We ran RPBE-D3//r²SCAN+rVV10 on HfCp2Me2 adsorbed on Si(100)-(2×1), with one Cl on each dimer atom (coverage 0.85 per nm², reacted: split into HfC11H13Cl (with Cl from the surface, unbound) and CH3 (on Si), 1 Hf-C bond opened) (remark: not checked against measurements; other products may be lower) and found that its adsorption energy of the reacted state relative to the gas-phase molecule (negative if exothermic) is -1.79 eV. When Si₂Cl₆ adsorbed at the bare (0001) face of α-Al₂O₃ (coverage 0.73 per nm², reacted: split into Si2Cl5 (on Al and O) and Cl (on Al), 2 Si-Cl bonds opened and 1 Si-Cl bond formed) is calculated with HSE06-D3//r²SCAN+rVV10 (remark: not checked against measurements; other products may be lower), the adsorption energy of the reacted state relative to the gas-phase molecule (negative if exothermic) is -3.58 eV. We ran r²SCAN+rVV10 on hexafluoroacetylacetone (enol) adsorbed on bare β-Ga2O3(010) (coverage 0.73 per nm², reacted: split into C5HO2F6 (on Ga and O) and H (on O), 1 O-H bond opened) (remark: not checked against measurements; the surface is metastable, as it has a lower form; other products may be lower) and found that its adsorption energy of the reacted state relative to the gas-phase molecule (negative if exothermic) is -3.26 eV. We ran r²SCAN+rVV10 on HCl-adsorbed hydroxylated m-HfO₂ (-111) surface, 2.3 bridging and 2.3 terminal OH groups/nm² (coverage 0.76 per nm², reacted: split into Cl (on Hf) and H (on O), 1 Cl-H bond opened) (remark: not checked against measurements; other products may be lower) and found that its adsorption energy of the reacted state relative to the gas-phase molecule (negative if exothermic) is -1.68 eV. We ran rev-vdW-DF2 on NF3 adsorbed on bare Cu(111) (coverage 1.14 per nm², reacted: split into NF (on Cu) and 2 × F (on Cu), 2 F-N bonds opened) (remark: the same calculation in r2SCAN+rVV10 missed its lab check; other products may be lower) and found that its adsorption energy of the reacted state relative to the gas-phase molecule (negative if exothermic) is -4.04 eV. When SF4 adsorbed on hydroxylated anatase TiO2(001), with 4.7 terminal OH per nm² (coverage 0.78 per nm², reacted: split into SF2 (on O) and 2 × F (on Ti), 2 S-F bonds opened) is calculated with r²SCAN+rVV10 (remark: not checked against measurements; the real surface's reconstruction is left out; other products may be lower), the adsorption energy of the reacted state relative to the gas-phase molecule (negative if exothermic) is -2.54 eV. When Ge(100)-(2×1) with one Cl on each dimer atom and adsorbed SiH₃(NiPr₂) (coverage 0.78 per nm², reacted: split into SiC6H16NCl (with Cl from the surface, unbound) and H (on Ge), 1 Si-H bond opened) is calculated with r²SCAN+rVV10 (remark: not checked against measurements; other products may be lower), the adsorption energy of the reacted state relative to the gas-phase molecule (negative if exothermic) is -1.02 eV. We ran r²SCAN+rVV10 on clean monoclinic ZrO₂(001) substrate after H₂O adsorption (coverage 0.93 per nm², reacted: split into OH (on Zr) and H (on O), 1 O-H bond opened) (remark: the surface is metastable, as it has a lower form; other products may be lower) and found that its adsorption energy of the reacted state relative to the gas-phase molecule (negative if exothermic) is -2.47 eV. When WF6 adsorbed on amorphous SiO2 with 4.1 OH per nm² (coverage 0.69 per nm², reacted: split into WF5 (on O) and F (on Si), 1 W-F bond opened) is calculated with ωB97M-V//r²SCAN+rVV10 (remark: the same calculation in r2SCAN+rVV10 missed its lab check; one small patch, and a learned potential made the glass; the surface is metastable, as it has a lower form; other products may be lower), the adsorption energy of the reacted state relative to the gas-phase molecule (negative if exothermic) is -1.57 eV. When EtSH/AlN(10-10) (clean surface) (coverage 1.08 per nm², reacted: split into C2H5S (on Al) and H (on N), 1 S-H bond opened) is calculated with HSE06-D3//r²SCAN+rVV10 (remark: not checked against measurements; other products may be lower), the adsorption energy of the reacted state relative to the gas-phase molecule (negative if exothermic) is -3.29 eV. When 2,2,6,6-tetramethyl-3,5-heptanedione (enol) adsorbed on Mo(110), with half a layer of O in threefold hollows (2×1) (coverage 0.55 per nm², reacted: split into C11H19O2 (on Mo) and H (on O), 1 O-H bond opened) is calculated with rev-vdW-DF2 (remark: not checked against measurements; other products may be lower), the adsorption energy of the reacted state relative to the gas-phase molecule (negative if exothermic) is -1.67 eV. We ran rev-vdW-DF2//r²SCAN+rVV10 on CH₃ on 2×1-reconstructed Si₀.₅Ge₀.₅(100) with both atoms of each dimer capped by one H (coverage 0.82 per nm², reacted: CH4 (with H from the surface, unbound)) (remark: not checked against measurements; one random arrangement of the alloy; other products may be lower) and found that its adsorption energy of the reacted state relative to the gas-phase molecule (negative if exothermic) is -1.82 eV. We ran r²SCAN+rVV10 on CF2 adsorbed on hydroxylated rutile SnO2(110), with 4.7 terminal OH and 4.7 bridging OH per nm² (coverage 0.78 per nm², reacted: CHOF2 (with OH from the surface, on Sn)) (remark: not checked against measurements; depends on the slab's thickness; other products may be lower) and found that its adsorption energy of the reacted state relative to the gas-phase molecule (negative if exothermic) is -2.15 eV. When Br₂ on clean W(110) (coverage 0.88 per nm², reacted: split into 2 × Br (on W), 1 Br-Br bond opened) is calculated with RPBE (remark: the same calculation in r2SCAN+rVV10 missed its lab check), the adsorption energy of the reacted state relative to the gas-phase molecule (negative if exothermic) is -4.46 eV. We ran r²SCAN+rVV10 on Sn(NMe2)4 adsorbed on bare CoSi2(111), ending in a Si-Co-Si trilayer (coverage 0.91 per nm², reacted: split into SnC6H18N3 (on Co and Si) and C2H6N (on Si), 1 Sn-N bond opened) (remark: not checked against measurements; other products may be lower) and found that its adsorption energy of the reacted state relative to the gas-phase molecule (negative if exothermic) is -4.80 eV. We ran HSE06-D3//r²SCAN+rVV10 on O₃ on bare beta-Si₃N₄(0001) (coverage 0.67 per nm², reacted: split into O (on Si) and O2 (on N and Si), 1 O-O bond opened) (remark: not checked against measurements; the surface is metastable, as it has a lower form; other products may be lower) and found that its adsorption energy of the reacted state relative to the gas-phase molecule (negative if exothermic) is -5.37 eV. We ran r²SCAN+rVV10 on ClF₃ on a distorted clean cubic TaN(100) surface (coverage 0.65 per nm², reacted: split into Cl (on Ta) and 3 × F (on Ta), 3 Cl-F bonds opened) (remark: this method missed its lab check; the thin slab distorts; the surface is metastable, as it has a lower form) and found that its adsorption energy of the reacted state relative to the gas-phase molecule (negative if exothermic) is -15.83 eV. We ran vdW-DF2 on GaCl3 adsorbed on bare TiN(100) (coverage 0.86 per nm², reacted: split into GaCl (on Ti) and 2 × Cl (on Ti), 2 Ga-Cl bonds opened) (remark: the same calculation in r2SCAN+rVV10 missed its lab check; counts from the monomer, though the vapour can be largely dimers; other products may be lower) and found that its adsorption energy of the reacted state relative to the gas-phase molecule (negative if exothermic) is -3.82 eV. When ZnEt2 adsorbed on bare α-MoO3(010) (coverage 0.77 per nm², reacted: split into Zn (on O) and C4H10 (unbound), 2 Zn-C bonds opened and 1 C-C bond formed) is calculated with RPBE-D3//r²SCAN+rVV10 (remark: not checked against measurements; electrons probably enter the slab's conduction band, so it's sensitive to the cell and method; other products may be lower), the adsorption energy of the reacted state relative to the gas-phase molecule (negative if exothermic) is -1.71 eV. We ran rev-vdW-DF2//r²SCAN+rVV10 on ZnEt2 adsorbed on bare GaN(10-10) (coverage 0.55 per nm², reacted: split into ZnC2H5 (on N) and C2H5 (on Ga), 1 Zn-C bond opened) (remark: not checked against measurements; other products may be lower) and found that its adsorption energy of the reacted state relative to the gas-phase molecule (negative if exothermic) is -2.46 eV. We ran vdW-DF2 on Si₂Cl₆ adsorbed on the Ru(0001)(2×2)-O surface with O in hcp hollows at 1/4 ML (coverage 0.99 per nm², reacted: split into Si2Cl4 (on O and Ru) and 2 × Cl (on Ru), 2 Si-Cl bonds opened) (remark: not checked against measurements; other products may be lower) and found that its adsorption energy of the reacted state relative to the gas-phase molecule (negative if exothermic) is -2.06 eV. We ran r²SCAN+rVV10 on GaMe3 adsorbed on bare Pd(111) (coverage 0.95 per nm², reacted: split into GaCH3 (on Pd) and 2 × CH3 (on Pd), 2 Ga-C bonds opened) (remark: this method missed its lab check) and found that its adsorption energy of the reacted state relative to the gas-phase molecule (negative if exothermic) is -2.97 eV. When AlMeCl2 adsorbed on bare C54-TiSi2(001) (coverage 0.64 per nm², reacted: 2 of its Cl on 1 Ti, its Al on 2 Si and 2 Ti, its C on 1 Ti, 1 of its H on 1 Ti, inserted into a surface bond, and in the surface 2 Si-Si and 2 Si-Ti bonds opened and 1 Si-Ti and 1 Si-Si bonds formed) is calculated with rev-vdW-DF2 (remark: not checked against measurements; the thin slab distorts; counts from the monomer, though the vapour can be largely dimers; the surface is metastable, as it has a lower form; other products may be lower), the adsorption energy of the reacted state relative to the gas-phase molecule (negative if exothermic) is -2.52 eV. We ran rev-vdW-DF2 on SiMe2Cl2 adsorbed on bare Rh(111) (coverage 1.01 per nm², reacted: split into SiC2H6Cl (on Rh) and Cl (on Rh), 1 Si-Cl bond opened) (remark: the same calculation in r2SCAN+rVV10 missed its lab check; other products may be lower) and found that its adsorption energy of the reacted state relative to the gas-phase molecule (negative if exothermic) is -1.98 eV. When SiMe3Cl adsorbed on hydroxylated bixbyite Y2O3(111), with 3.1 bridging OH per nm² (coverage 0.52 per nm², reacted: split into SiC3H9 (on O) and Cl (on Y), 1 Si-Cl bond opened) is calculated with rev-vdW-DF2//r²SCAN+rVV10 (remark: not checked against measurements; other products may be lower), the adsorption energy of the reacted state relative to the gas-phase molecule (negative if exothermic) is -2.75 eV. When hexafluoroacetylacetone (enol) adsorbed on fluorinated wurtzite ZnO(10-10), with 11.9 F per nm² (coverage 0.75 per nm², reacted: split into C5HO2F6 (on Zn) and H (on O), 1 O-H bond opened) is calculated with ωB97M-V//r²SCAN+rVV10 (remark: not checked against measurements; the surface is metastable, as it has a lower form; other products may be lower), the adsorption energy of the reacted state relative to the gas-phase molecule (negative if exothermic) is -1.35 eV. We ran vdW-DF2 on BCl₃ adsorbed on the clean RuAl(110) surface (coverage 1.00 per nm², reacted: split into BCl2 (on Ru) and Cl (on Al and Ru), 1 B-Cl bond opened) (remark: the same calculation in r2SCAN+rVV10 missed its lab check; other products may be lower) and found that its adsorption energy of the reacted state relative to the gas-phase molecule (negative if exothermic) is -1.25 eV. When HNMe2 adsorbed on Co(0001), with a full layer of H in fcc hollows (coverage 1.19 per nm², reacted: C2H8N (with H from the surface, unbound)) is calculated with rev-vdW-DF2 (remark: not checked against measurements; other products may be lower), the adsorption energy of the reacted state relative to the gas-phase molecule (negative if exothermic) is -0.40 eV. When amorphous InGaZnO₄ bearing 6.9 OH per nm², with adsorbed SiH₂Cl₂ (coverage 0.86 per nm², reacted: split into SiH2Cl (on O) and Cl (on Ga), 1 Si-Cl bond opened) is calculated with ωB97M-V//r²SCAN+rVV10 (remark: not checked against measurements; one small patch, and a learned potential made the glass; the surface is metastable, as it has a lower form; other products may be lower), the adsorption energy of the reacted state relative to the gas-phase molecule (negative if exothermic) is -2.32 eV. We ran r²SCAN+rVV10 on Sn(NMe2)4 adsorbed on bare InP(110) (coverage 0.68 per nm², reacted: split into SnC6H18N3 (on In) and C2H6N (on P), 1 Sn-N bond opened) (remark: this method missed its lab check; other products may be lower) and found that its adsorption energy of the reacted state relative to the gas-phase molecule (negative if exothermic) is -2.45 eV. When CF2 adsorbed on bare Cu2O(111) (coverage 0.81 per nm², reacted: split into CF (on Cu and O) and F (on Cu), 1 C-F bond opened) is calculated with rev-vdW-DF2//r²SCAN+rVV10 (remark: not checked against measurements; other products may be lower), the adsorption energy of the reacted state relative to the gas-phase molecule (negative if exothermic) is -2.79 eV. When 1,3-dimethylimidazol-2-ylidene adsorbed on 4H-SiC(0001), with one OH on each top Si atom (coverage 1.02 per nm², reacted: C5H9N2 (with H from the surface, unbound)) is calculated with r²SCAN+rVV10 (remark: not checked against measurements; an idealized termination; other products may be lower), the adsorption energy of the reacted state relative to the gas-phase molecule (negative if exothermic) is -0.98 eV.